Calculated properties

formula; space group; system; functional; mean surface energy [J/m²]; mean tensile surface stress averaged over directions [N/m]
IrF4; Fdd2; (001) surface, ending in IrF2 over 2 F and, on the other side, ending in 2 F over IrF2; r²SCAN; 0.29; 0.0
Hf5AlSn2 (1 1 0) surface; I4/mcm; outermost layer Hf2Sn2, subsurface 2 Hf and, on the other side, outermost layer 2 Hf, subsurface Sn; r²SCAN; 1.70; 2.2
Ba6ZnAl (1 0 3) surface; I4/mmm; outermost layer Zn, subsurface 3 Ba and, on the other side, outermost layer 3 Ba, subsurface Al; r²SCAN; 0.38; 0.4
π-phase Mg3FeAl9Si5 (10-11) surface; -; outermost layer Al, subsurface MgSi and, on the other side, outermost layer Al, subsurface Si; r²SCAN; 1.11; 1.4